DFT results

With PET-OMat-S (machine-learned potential), we obtain for CuPt-ordered Ga2PAs a mean atomic volume of 22.3 Å3/atom. Calculations on MnFe2Co [P4mm] with MEAM (force field) (remark: doubtful: it relaxed to a cell whose proportions differ from the given one's by over 8%) yield a mean atomic volume of 11.6 Å3/atom.